Simulation summary

compound, symmetry, system, functional, remark, result
amorphous indium zinc oxide with an atomic In:Zn ratio of 5:1, -, "Zn atom (bonded to 5 O; 3.68 Å from the defect) at an O vacancy holding one H (charge +1; as H on metal; the missing O was bonded to 3 In; nearest metals In at 2.0 Å, In at 2.0 Å, In at 2.2 Å, Zn at 3.3 Å and In at 3.6 Å)", HSE06 on r2SCAN geometries, such values missed their lab check; a learned potential made the glass, quadrupole coupling C_Q of ⁶⁷Zn -22.4 MHz
the gas-phase dissociative ionization e⁻ + MnCp(CO)2(NCMe) → MnCp(CO)2 + MeCN⁺ + 2 e⁻, -, NCMe: acetonitrile, PBE0-D3(BJ)//ωB97X-D3(BJ), not checked against measurements; the double hybrid and the other functionals disagree; a ground state's spin is unsure, thermochemical threshold energy at 0 K 12.86 eV
Nb3Al, Pm-3n, "free-standing 0.86 nm diameter [110] nanowire, 24 atoms per repeat, as Al6Nb18, 300 K, current along the wire", PBEsol + non-self-consistent spin-orbit coupling on rescaled r2SCAN geometries, "not checked against measurements; functionals differ widely on its moments; run without spin, though it may be magnetic", ballistic conductance 1.74 G₀; ballistic conductance per cross-sectional area 0.239 ×10¹⁵ S/m²; ratio to the bulk's ballistic conductance per area 0.256; ratio to the bulk's conductivity (at the same constant relaxation time) 0.108
V_O+F near the SiO₂/4H-SiC polar-face interfaces, -, "0.7 Å deep in amorphous SiO₂ measured from interface 2, SiO₂ on the (0001̄) C face of 4H-SiC", r2SCAN meta-GGA, one site in one model; one charge is only metastable; its depth differs with its charge; the same calculation in HSE06 missed its lab check, transition level above valence band of 4H-SiC (+1/0) -0.48 eV
amorphous InGaZnO_x (In/Ga/Zn molar ratio 2/1/2), -, "O atom (bonded to 2 In and 2 Zn at 2.05 to 2.16 Å), quenched structure 7, no defects", HSE06 on r2SCAN geometries, "such values missed their lab check; a learned potential made the glass; the sign means little, as η is near 1", quadrupole coupling C_Q of ¹⁷O -2.46 MHz
surface reaction MoF₆_ads → MoF₅_ads + F_ads on tetragonal MoSi₂(110) terminated by both Mo and Si atoms, -, -, harmonic transition-state theory on optB88-vdW//rev-vdW-DF2, the same calculation in rev-vdW-DF2 missed its lab check on barriers; DFT didn't follow the whole path, "log10 of the forward rate constant in s⁻¹ (200 °C) 10.5; log10 of the forward rate constant in s⁻¹ (300 °C) 10.9; log10 of the forward rate constant in s⁻¹ (400 °C) 11.2; log10 of the backward rate constant in s⁻¹ (300 °C, per site at unit coverages) -2.9; log10 of the reaction probability per collision from the gas (300 °C) 0.0"
amorphous In2O3, -, "In atom (bonded to 5 O; 3.28 Å from the defect) at two interstitial H from a split H2 (charge 0; as one H on metal and a hydroxyl; the metals nearest to either H are In at 1.7 Å, In at 2.7 Å, In at 2.8 Å, In at 2.9 Å and In at 3.2 Å)", LAK on r2SCAN geometries, "such values missed their lab check, which had only other elements; a learned potential made the glass; includes a lasting rearrangement of the glass", quadrupole coupling C_Q of ¹¹⁵In 144 MHz
corundum-type gallia, -, "vacancy on the O sublattice, charge state q = 0", PBEsol (partly with r2SCAN force constants) + T-matrix, not checked against measurements; the change in the bonds probably reaches beyond the atoms calculated; a lower structure may have been missed; this charge state may not be the stable one, "lowest resonant phonon-scattering frequency (sharp or broad, from the scattering phase shifts) 1.5 THz"